First-principles data

a-Hf0.5Zr0.5O2-coated a-SiO2, Zr atom (bonded to 5 O at 2.01 to 2.33 Å and 1 Hf at 3.63 Å; 1.9 Å from the defect's centre; 3.7 Å into the amorphous Hf0.5Zr0.5O2 from the interface) at an O vacancy (charge 0; 2.7 Å into the amorphous Hf0.5Zr0.5O2 from the interface) in a stack
functional: r²SCAN ΔSCF on HSE06 geometries
remark: atoms' shifts narrowly missed their lab check; one small model of the interface
change in the same atom's Zr 3d binding energy on introducing the defect: -1.14 eV